First-principles data

reaction RuF(CO)(g) → RuF(g) + CO(g) by CCSD(T)//ωB97X-D3(BJ) (remark: not checked against measurements) -> dissociation energy at 0 K 2.06 eV
RuBr$_3$ → RuBr$_2$ + Br (gas phase) by r2SCAN-D4//ωB97X-D3(BJ) (remark: not checked against measurements) -> dissociation energy at 0 K 2.39 eV